formula	symmetry	case	method	largest lasting moment of a d shell in the paramagnet [μB]	largest instantaneous moment of a d shell [μB]
AlMn2Si	#123	neutral Al-site vacancy (V_Al), 32-site supercell	PBEsol+DMFT	2.220	2.722